HSE06//r2SCAN+rVV10 run on hydroxylated m-HfO₂(001) (7.6 bridging OH/nm²) after adsorption of 0.9 HCl/nm², removal of one surface atom as H2O(g), 1.05 nm² supercell (remark: not checked against measurements; an upper bound) finished: removal energy (at the easiest site found, with any ligands taken from the surface) = 1.34 eV
r2SCAN on HSE06 geometries run on zircon (ZrSiO₄), Si-site vacancy, charge -3, spin 1/2, about Cs symmetry, nucleus: O with 2 Zr at 2.06 to 2.15 Å and 1 O at 2.23 Å, with the most spin (remark: this charge is never the stable one; in a test radical the isotropic part was over 25% off the all-electron value) finished: isotropic ¹⁷O hyperfine coupling a = -114 MHz, axial ¹⁷O hyperfine coupling b (A∥ = a + 2b) = -127 MHz
RPBE on r2SCAN+rVV10 geometries run on single Cr atom on Se-deficient freestanding monolayer 1H-MoSe₂, one Se atom removed from the top surface (remark: the same calculation in r2SCAN+rVV10 missed its lab check) finished: binding energy (at its deepest site, against the free atom, positive if bound) = 2.31 eV, energy relative to the free atom (at the transition state for passing through) = 0.42 eV, energy relative to an adatom on the pristine sheet (at its deepest site) = -1.67 eV, energy relative to an adatom on the pristine sheet (at the transition state for passing through) = 1.06 eV
PBEsol on r2SCAN geometries run on cubic aluminium arsenide (AlAs) (F4̄3m), shear displacement of 1/2[11̄0] across the (111) slip plane, shuffle set, ε_xx = ε_yy = −2% with x and y in the slip plane (remark: not checked against measurements) finished: unstable stacking fault energy (relaxed only along the normal) = 943 mJ/m²
dielectric-dependent range-separated hybrid r2SCAN run on Ge_B defect in a freestanding h-BN monolayer finished: most stable charge with Fermi level in mid gap = 0.00 e, highest stable charge = 1 e, lowest stable charge = -1 e
r²SCAN run on HfZrO4 (P-1), B on O's site, an ordered alloy, on the 2i site with 1 Hf + 2 Zr + 1 O neighbours at a mean 2.20 Å finished: local moment on the B atom (charge 0, in its PAW sphere) = 0.25 μB
HSE06 run on silicon substituted for carbon near the interface of SiO₂ with the (112̄0) face of 4H-SiC, 2.0 Å into the 4H-SiC from interface 2, at a site bonded to 4 Si, Fermi level at the VBM of 4H-SiC, against Si and graphite (remark: one site in one model; includes a wider rearrangement of the stack; not converged with the cell's size; its depth differs with its charge; not checked against measurements) finished: formation energy (charge +2) = 0.70 eV
HSE06 ΔSCF on r2SCAN+rVV10 geometries run on gaseous tetramethylethylenediamine (tmeda), N atom (bonded to 3 C; one of 2 alike), isolated, in vacuum finished: core-level N 1s binding energy (from the vacuum level, calibrated to one measured line) = 404.60 eV, core-level N 1s binding-energy shift (relative to N bonded to 3 H in gaseous NH3) = -0.92 eV
scalar-relativistic r2SCAN run on Cu–Tc pair (neutral atoms, isolated), lowest potential curve found, separated-atom asymptote set to zero (remark: not checked against measurements) finished: interaction energy (0.7 Å apart) = 561.9 eV, interaction energy (0.8 Å apart) = 322.3 eV
r2SCAN+rVV10//rev-vdW-DF2 run on elementary step CO₂* → CO* + O* on CO-precovered Mo(110) (10.7 CO/nm²), supercell area of 1.12 nm² (remark: the same calculation in rev-vdW-DF2 missed its lab check on clean surfaces' barriers; the saddle is mainly another motion than the bond's breaking; it binds differently on the clean surface; the top lies below the separated reactants or products) finished: energy of the transition state less that on the clean surface, both relative to the gas = 1.30 eV
scalar-relativistic r2SCAN run on an isolated pair of neutral S and Mn atoms, lowest electronic state found, the interaction energy over the bare nuclei's repulsion (remark: not checked against measurements) finished: screening function (0.2 Å apart) = 0.267, screening function (0.25 Å apart) = 0.212, screening function (0.3 Å apart) = 0.167, screening function (0.35 Å apart) = 0.132, screening function (0.4 Å apart) = 0.106, screening function (0.45 Å apart) = 0.0861
r2SCAN+rVV10 run on Ta on Mo's site beside a vacancy of Te in free-standing monolayer 2H-MoTe2 finished: most stable charge with Fermi level in mid gap = -1 e
transition-state theory on PBE0-D3(BJ) run on gas-phase reaction Al(acac)3 + HF → AlF(acac)2 + Hacac, acac: acetylacetonato (remark: not checked against measurements; the barrier from the reactants' complex may be much higher) finished: log10 of the rate per molecule in s⁻¹ under 100 Pa of the co-reactant (200 °C) = -8.6, log10 of the rate per molecule in s⁻¹ under 100 Pa of the co-reactant (300 °C) = -6.6, log10 of the rate per molecule in s⁻¹ under 100 Pa of the co-reactant (400 °C) = -5.1
PBEsol on r2SCAN geometries run on TaC(001)/m-HfO₂(001)/TaC(001) stack, model's 43 O atoms bonded to four Hf in the monoclinic HfO2(001) in a stack (remark: atoms' shifts narrowly missed their lab check; one small model of the interface; the shift's zero is unsure by a few tenths of an eV) finished: mean initial-state O 1s binding-energy shift (relative to the mean line 3 to 5.5 Å from the metal in the monoclinic HfO2(001)) = 0.33 eV, lowest initial-state O 1s binding-energy shift (relative to the mean line 3 to 5.5 Å from the metal in the monoclinic HfO2(001)) = -0.12 eV, highest initial-state O 1s binding-energy shift (relative to the mean line 3 to 5.5 Å from the metal in the monoclinic HfO2(001)) = 0.67 eV
rev-vdW-DF2 run on splitting of SiH₃SiH₂* into co-products SiH₃* and SiH₂* on the (110) face of tungsten (remark: this method missed its lab check; an adsorbate has partly split; the path may rise further; the barrier may be far too high, as the path may not begin at the reactant's lowest pose; only an estimate, as no saddle converged; further bonds break past the saddle) finished: activation barrier from the adsorbed reactant = 2.18 eV
HISS run on zinc-blende SiGe, Pd at the Si position, atomically ordered alloy, net magnetization 1 μB/cell (q = +1), 0 μB/cell (q = 0) (remark: the same atoms are lower as another defect; the spin is unsure) finished: mass-weighted displacement ΔQ between the charge states (+1/0) = 4.42 amu^½ Å, largest displacement of an atom between the charge states (+1/0) = 0.19 Å
PBEsol on HSE06 geometries run on rutile TiO2 (P42/mnm), interstitial H next to interstitial H, charge +1, spin 1/2, about C1 symmetry, nucleus: O with 3 Ti at 1.87 to 2.03 Å, 2.03 Å from the atom with the most spin (remark: this charge is never the stable one) finished: isotropic ¹⁷O hyperfine coupling a = 3.84 MHz, axial ¹⁷O hyperfine coupling b (A∥ = a + 2b) = -1.83 MHz, net spin on the atom (in its Voronoi cell) = 0.011 electrons
r2SCAN-D4//ωB97X-D3(BJ) run on the gas-phase dissociative electron attachment e⁻ + NbOCl2 → NbOCl⁻ + Cl (remark: not checked against measurements) finished: thermochemical threshold energy at 0 K = 3.25 eV
r2SCAN+rVV10 run on a 2-atom Ir cluster on bare IrO2(110), lowest form found, unreacted with the surface (remark: this method missed its lab check; the thin slab distorts) finished: energy per atom relative to the bulk metal = 2.19 eV, binding energy per atom against free atoms (positive if bound) = 5.39 eV
harmonic transition-state theory on RPBE//rev-vdW-DF2 run on HN(CH₃)₂* → N(CH₃)₂* + H* on Si-terminated tetragonal MoSi₂(112) with 14.5 preadsorbed Si atoms/nm², supercell area of 1.24 nm² (remark: the surface itself rearranges; the layer rearranges into a higher form than its reference, and a lower one may exist; the layer is metastable) finished: log10 of the forward rate constant in s⁻¹ (200 °C) = 7.3, log10 of the forward rate constant in s⁻¹ (300 °C) = 8.3, log10 of the forward rate constant in s⁻¹ (400 °C) = 9.0
B2GP-PLYP-D3(BJ)//ωB97X-D3(BJ) run on gas-phase dissociative electron attachment e⁻ + WO(OMe) → WO⁻ + OCH3 (remark: not checked against measurements) finished: thermochemical threshold energy at 0 K = 3.60 eV
transition-state theory on optB88-vdW//r2SCAN+rVV10 run on Ru(0001) (clean surface), HfCl4 adsorbed on a full inhibitor layer of acetylacetone (enol) (bound by Hacac → C5H7O2* + ½ H2; 2.5 per nm²), less one molecule per cell,, 1.57 nm² slab cell, gas phase at 10 Pa (remark: not checked against measurements; with estimated vibrations) finished: log10 of the equilibrium fractional coverage by the intact molecule, ignoring reactions (250 °C) = -0.2
r2SCAN + T-matrix and Boltzmann transport run on ZB gallium monoarsenide, interstitial Fe, charge q = 0, 2S = 2 (remark: this method missed its lab check; leaves out scattering by the defect's spin or reorientation) finished: threshold defect concentration (lowering the lattice thermal conductivity at 300 K by 10%) = 1.5e+19 cm⁻³, threshold defect concentration (lowering the lattice thermal conductivity at 300 K by 50%) = 2.3e+20 cm⁻³
GGA-PBEsol run on (101̄0) surface of AlN with one NH₂ group bonded to each outermost aluminum and one hydrogen atom to each outermost nitrogen, band of the scissor of NH2 bonded to Al (mixed with the scissor of NH2 bonded to Al and Mo; 5 modes per cell) at the reacting site after the step N-H* + MoO2Cl2 → N-MoO2Cl* + HCl, 0.9 nm² surface cell (remark: not checked against measurements; the product may have lower forms; rough, from few k-points) finished: infrared intensity (per cell, summed over both in-plane directions) = 50 km/mol
r2SCAN with half a core hole run on amorphous In-Ga-Zn oxide (In:Ga:Zn = 5:1:3), O atom (neighbours Ga at 1.82 Å (which has 4 O), In at 2.18 Å (6 O), In at 2.21 Å (6 O); 2.76 Å from the defect) at an O vacancy (charge 0; the missing O was bonded to 2 In and 1 Zn; nearest metals In at 1.4 Å, In at 2.1 Å, Zn at 2.2 Å, In at 3.2 Å and Zn at 3.3 Å) (remark: such values missed their lab check; a learned potential made the glass) finished: shift of the onset of the O K-edge absorption (relative to the same atom without the defect) = -0.01 eV, shift of the centroid of the O K-edge absorption (relative to the same atom without the defect) = -0.17 eV
transition-state theory on optB88-vdW//r2SCAN+rVV10 run on amorphous Al₂O₃ surface with an OH density of 7.2 nm⁻², reaction O-[C5H15N2Si]* + MoO2Cl2 → O-MoOCl2(O[C5H15N2Si])* at a full inhibitor layer of tris(dimethylamino)(methyl)silane (bound by SiMe(NMe2)3 + H* → SiC5H15N2* + C2H7N; 1.8 per nm²), 1.11 nm² slab cell, gas phase at 10 Pa (remark: not checked against measurements; one patch of a glass that a learned potential made; other bonds change too; the slab has a lower form; with estimated vibrations) finished: log10 of the rate constant of the reaction from the adsorbed state in s⁻¹ (400 °C) = 3.4
r2SCAN-D4//ωB97X-D3(BJ) run on gas-phase dissociative electron attachment e⁻ + GaH3(SMe2) → GaH3⁻ + Me2S (remark: not checked against measurements) finished: thermochemical threshold energy at 0 K = 0.38 eV
RPBE//rev-vdW-DF2 run on PF3 adsorbed on Ni-terminated δ-Ni2Si(100) (axes b < a < c) (remark: the same calculation in rev-vdW-DF2 missed its lab check on binding energies) finished: harmonic free energy of adsorption at 10 Pa (200 °C) = 0.10 eV, harmonic free energy of adsorption at 10 Pa (300 °C) = 0.35 eV, harmonic free energy of adsorption at 10 Pa (400 °C) = 0.59 eV
LAK on r2SCAN geometries run on amorphous mixed oxide of indium, gallium and zinc in the atomic proportions 10:1:1, In atom (bonded to 6 O; 2.63 Å from the defect) at interstitial H (charge -1; as a hydroxyl; nearest metals In at 2.6 Å, In at 2.7 Å, In at 2.7 Å, In at 2.8 Å and In at 2.9 Å) (remark: such values missed their lab check, which had only other elements; a learned potential made the glass; it may ionize in a larger cell; metals trap two of the electrons, and in HSE06 such forms are almost never as stable as charge +1) finished: quadrupole coupling C_Q of ¹¹⁵In = 76 MHz
r2SCAN+rVV10 run on single Ru adatom on the Cu(100) surface alloy with 25 at.% In in the outermost layer (remark: the added element's arrangement is assumed) finished: distance to the nearest Cu atom (at the easiest hop's saddle) = 2.32 Å, height above the clean surface's outermost atom (at the easiest hop's saddle) = 1.38 Å, Bader charge (at the easiest hop's saddle) = -0.07 e, magnitude of its Hirshfeld spin moment (at the easiest hop's saddle) = 2.40 μB
r2SCAN-D4/SMD//B3LYP-D4 with 12 explicit outer waters run on reaction [Ni(NH₃)₅(H₂O)]²⁺ + NH₃ ⇌ [Ni(NH₃)₆]²⁺ + H₂O in aqueous solution (remark: the same calculation in ωB97M-V/SMD missed its lab check; the method's mean absolute error on like measurements is 1.9 log units) finished: log10 of the binding constant at 25 °C = -1.4
transition-state theory on HSE06-D3(BJ)//r2SCAN+rVV10 run on amorphous Si3N4 with 4.3 NH2 and 4.3 NH per nm², reaction N-H* + MoO2Cl2 → N-MoO2Cl* + HCl at a full inhibitor layer of pivalic acid (bound by tBuCOOH + NH2* → C5H9O2* + NH3; 3.4 per nm²), 1.16 nm² cell, gas at 10 Pa (remark: not checked against measurements; from a constrained structure, not a true saddle; its edge-sharing tetrahedra may be unusually reactive; one patch of a glass that a learned potential made; the slab has a lower form; with estimated vibrations) finished: log10 of the rate constant of the reaction from the adsorbed state in s⁻¹ (400 °C) = -13.0